formula; space group; case; method; remark; result
H₂O on the hydroxylated (001) facet of monoclinic-phase HfO₂ bearing 7.6 bridging OH nm⁻²; -; undissociated, 0.95 molecules/nm²; r²SCAN+rVV10; -; "surface distortion energy 0.36 eV; adsorbate contribution to the deformation energy 0.02 eV; interaction energy between the distorted adsorbate and distorted surface -1.39 eV; nonlocal dispersion component of E_ads -0.16 eV; zero-point vibrational energy difference upon adsorption 0.13 eV; maximum adsorbate vibrational wavenumber (harmonic approximation) 3633 1/cm"
CH₂CC(ads) on Ru(0001); -; -; optB88-vdW//rev-vdW-DF2; the same calculation in rev-vdW-DF2 missed its lab check; formation energy w.r.t. CH₄(g) + H₂(g) 3.10 eV
SiHCl_ads → SiH_ads + Cl_ads on silicon-terminated TaSi₂(101̄2); -; -; rev-vdW-DF2; -; "transition-state Si–Cl bond length for the bond being broken 2.71 Å; magnitude of the imaginary vibrational wavenumber at the saddle point, slab kept rigid 118 1/cm; total net Bader charge of the adsorbed species in the TS geometry -0.52 e; zero-point energy correction to the forward activation energy -0.01 eV"
amorphous Al2SiO5; -; reaction Si-O + HF → Si-F + H-O of one molecule with one Si-O bond, at one 1.58 Å bond picked for a low transition state, with the attacked Si bonded to 4 O, and the leaving O to 1 Si and 1 Al at an angle of 142° to the bond; PBE0-D3(BJ) on r²SCAN+rVV10 geometries; a learned potential made the glass; "computed Eg(Γ) before the molecule arrives 6.47 eV; computed zone-centre energy gap of the cell before the neighbouring molecule reacts 6.51 eV"
the gas-phase dissociative ionization e⁻ + TiCl2(NH3) → TiCl(NH3) + Cl⁺ + 2 e⁻; -; -; PBE0-D3(BJ)//ωB97X-D3(BJ); "not checked against measurements; a ground state's spin is unsure"; thermochemical reaction threshold ΔE(0 K) 18.08 eV
ordered Hf₀.₅Zr₀.₅O₂; Pc, monoclinic; (V_{O}–Al_{Zr}) defect complex, polar orthorhombic phase, Hf and Zr in alternate (001) planes, charge -1, on the O site with 2 Hf at 2.12 to 2.24 Å and 2 Zr at 2.15 to 2.26 Å, atom: O with 1 Al at 1.94 Å, 2 Hf at 2.05 to 2.24 Å and 1 Zr at 2.59 Å, 1.9 Å from the defect; PBEsol ΔSCF on r²SCAN geometries; such values missed their lab check; "O 1s XPS chemical shift vs. the equivalent site in the defect-free crystal -0.51 eV; O 1s core-level shift with respect to the site-averaged pristine bulk value -0.29 eV"
the gas-phase dissociative electron attachment e⁻ + RuFCl → RuCl⁻ + F; -; -; CCSD(T)//ωB97X-D3(BJ); not checked against measurements; thermochemical reaction threshold ΔE(0 K) 3.42 eV
substrate-free HfO₂ film with a thickness of 6 cation layers, cut parallel to the (001) plane of the polar Pca21 crystal; -; polar axis c, 1×2 cell, with 2 × (OH⁻ added on the positive face and H⁺ added on the negative face), doped with 1 Nb for Hf and 1 N for O per 52 Å² cell, dopants in the outermost cation layer at the polarization's positive face; PBEsol on r²SCAN+rVV10 geometries; "not checked against measurements; includes a lasting rearrangement of the host; sensitive to the arrangement of H"; doping-induced change in the vacuum level difference (positive polar surface minus negative polar surface) -0.54 eV
thermal ALD of Mo on Mo(110) from MoO2Cl2, then HI, then H2; -; doses: 10 Pa for 2 s then 100 Pa for 10 s then 100 Pa for 10 s, with 5 s purges; a mean-field microkinetic model on r²SCAN+rVV10//rev-vdW-DF2 (worse than guessing on published processes); "this model missed its lab check; saturation is unsure, as dense layers rebuild the surface; no growth of Mo; that may be false, as this functional puts deposition too far uphill"; "net growth per cycle of molybdenum at a deposition temperature of 100 °C 0.00 atoms/nm²; net growth per cycle of molybdenum at a deposition temperature of 200 °C 0.00 atoms/nm²"
gas-phase dissociative ionization e⁻ + SiF2(NHMe) → SiF(NHMe) + F⁺ + 2 e⁻; -; -; r²SCAN-D4//ωB97X-D3(BJ); not checked against measurements; thermochemical reaction threshold ΔE(0 K) 22.26 eV
C in place of one Ti atom 4.2 Å below the Si-terminated C49-TiSi2(021) surface; -; axes a < c < b, C relaxes off the site; BEEF-vdW on rescaled rev-vdW-DF2 geometries; "the same calculation in rev-vdW-DF2 missed its lab check on pure metals; the real surface would probably be partly covered by its own adatoms"; "reaction energy for C substitution on the Ti site, consuming CH₄(g) and producing 2 H₂(g) and Ti(s) 5.53 eV; solute segregation energy (zero at the corresponding site 4.5 Å deep, negative where this site is more stable) -0.16 eV"
gaseous VF4; -; name: vanadium tetrafluoride; PBE0-D3(BJ)//ωB97X-D3(BJ); "not checked against measurements; a structure keeps a stray imaginary mode"; "vertical IP 11.03 eV; AIE 10.56 eV; EA (vertical) 2.15 eV; EA_adiab 2.98 eV"